* In₄TeSe₂S (No. 8), -4.5% biaxial strain in the (100) plane: PET-MAD-S 1.6+D3(BJ) (machine-learned potential) cell volume per atom 28 A^3/atom
* manganese monoxide (MnO) (No. 216): r²SCAN magnetic moment per atom 2.5 μB per atom
* K₃YLu₂Te₆ (No. 12): HSE06 cell volume per atom 35 A^3/atom
* Li2GeTe3 (Imm2): PET-OMAD-S (machine-learned potential) formation enthalpy -0.5 eV per atom
* ScIrGa₂ (No. 63), at 3 GPa: HSE06 (remark: without LO-TO splitting) top zone-centre optical mode 241 cm-1
* MgCeSn (No. 139), +3% biaxial strain in the (100) plane: PET-OMat-S (machine-learned potential) cell volume per atom 29 A^3/atom
* Mg2ZnHgS4 (P-42m): HSE06 theoretical lowest direct band-gap energy E_dir 2.752 eV
* BaAgSn (No. 194): PBEsol formation enthalpy -0.5 eV per atom
* MgPb₃O₄ (No. 215): PBEsol average electron effective mass 0.79 m0
* K₃In₂Br₅ (No. 139), +1.12% shear strain between [110] and [001]: PET-OMat-S (machine-learned potential) wavenumber of the lowest-lying optical phonon at the Brillouin zone centre (negative if imaginary) 17.42 cm-1
* InAl₃As₃P (No. 6): HSE06 formation enthalpy -0.6 eV per atom
* GaAl4N5 (R3m): PET-OMat-S (machine-learned potential) cell volume per atom 11 A^3/atom